DFT results

At the transition-state theory on r2SCAN+rVV10 (no better than guessing on published processes) level, the initial uptake of bis(ethylcyclopentadienyl)ruthenium after the inhibitor (dimethylamino)trimethylsilane (100 Pa; a full layer wherever it stays) on bare Ru(0001) versus α-cristobalite SiO2(101) with 4.9 single silanols per nm² (p_precursor = 10 Pa) (remark: this method missed its lab check on sticking probabilities; first steps on ideal surfaces, not a film's selectivity; this approach missed its lab check on selectivity; uptake on Ru(0001) is rough; uptake on hydroxylated cristobalite may be too high) shows a log10 of the uptake rate on Ru(0001) over that on hydroxylated cristobalite (150 °C) of 39.8, a log10 of the uptake rate on Ru(0001) over that on hydroxylated cristobalite (250 °C) of 32.4 and a log10 of the uptake rate on Ru(0001) over that on hydroxylated cristobalite (350 °C) of 27.4.